Computed values

t-Hf₀.₇₅Zr₀.₂₅O₂:Sr (P42/nmc) with 3.12% Sr on the cation sublattice and 1.56% charge-compensating V_O on the O sublattice, 0 GPa, Hf₂₃Zr₈SrO₆₃ quasirandom supercell, single configuration by r2SCAN meta-GGA (remark: not checked against measurements; the tetragonal cell is distorted, and is tetragonal only on average) => smallest pseudocubic lattice constant 5.110 Å, median of the three pseudocubic lattice parameters 5.116 Å, largest pseudocubic lattice parameter 5.147 Å
a 5-atom Zn cluster on W(110), lowest flat-lying form by r²SCAN+rVV10 => minimum Zn-Zn interatomic distance in the cluster 2.62 Å, distance to the nearest surface W atom 2.56 Å, overall charge state of the cluster from Bader charge analysis -0.43 e, net Hirshfeld spin moment of the cluster 0.0 μ_B, adhesion energy of the cluster to the support, without cluster relaxation energy (positive = attractive) 10.11 eV
gas-phase abstraction TiCpCl3 + SiH3 → TiCpCl2 + SiH3Cl by ωB97M-V//ωB97X-D3(BJ) (remark: this method missed its lab check on transition metals' reaction enthalpies) => enthalpy of reaction at 298 K -136.2 kJ mol⁻¹, molar Gibbs energy change on reaction at 100 °C and a pressure of 1 bar -137.7 kJ mol⁻¹, molar Gibbs energy change on reaction at 200 °C and a pressure of 1 bar -137.7 kJ mol⁻¹, molar Gibbs energy change on reaction at 300 °C and a pressure of 1 bar -137.6 kJ mol⁻¹, molar Gibbs energy change on reaction at 400 °C and a pressure of 1 bar -137.4 kJ mol⁻¹
reaction Si(OH)₃-OSiH₃ + HF + CH3COOH (aq, Si-O cleavage, SiO₂ cluster model), explicit solvation by 3 extra waters, 1 molar etchant in preassociated form, associative channel by ωB97M-V/SMD//B3LYP-D4 (remark: this method missed its lab check; in ωB97M-V/SMD it lies below a neighboring minimum, so is no barrier from that side) => ΔG(separated reactants → TS2) at 25 °C (H transfer) 28.7 kJ mol⁻¹, G(TS4) − G(separated reactants) for Si-O cleavage at 25 °C 38.1 kJ mol⁻¹
aqueous oxidation of the Si-P bond of SiH2(OH)-PH2 (a cluster model of phosphorus-doped silicon) by H2O2, multistep oxidation in 1 M etchant with 3 extra explicit solvent waters by PBE0-D3(BJ)/SMD//B3LYP-D4 (remark: this method missed its lab check; in ωB97M-V/SMD it lies below a neighboring minimum, so is no barrier from that side) => activation free energy ΔG‡ from the isolated reactants to TS1 at 25 °C (H transfer with formation of the Si-O bond) 67.5 kJ mol⁻¹
cubic IrAl in Pm3̄m, aluminum vacancy by r²SCAN + transition-state theory with r²SCAN vibrations (remark: this method missed its lab check on diffusion in compounds) => base-10 logarithm of the defect diffusivity in cm²/s at 300 °C -22.9
diamond cubic Si in Fd-3m, interstitial H, net spin 0 μB at charge +1 and 1 μB at charge 0 by HSE06 hybrid DFT (remark: one charge is never the lowest (negative U)) => ΔQ in the one-dimensional configuration coordinate diagram (+1/0) 0.55 amu^½ Å, maximum atomic displacement between charge states +1 and 0 0.04 Å
β-Si₃N₄, complex formed by a substitutional germanium impurity at the silicon site and the nitrogen vacancy, 3-coordinate N site, mean N–Si bond length 1.73 Å, spin-only moments 0 μB (charge +3) and 1 μB (charge +2) by HISS (remark: one charge is never the lowest (negative U); such values missed their lab check) => vertical luminescence energy for conduction-band electron capture, initial defect charge +3 3.26 eV, vertical photoionization energy for hole emission from charge state +3 3.37 eV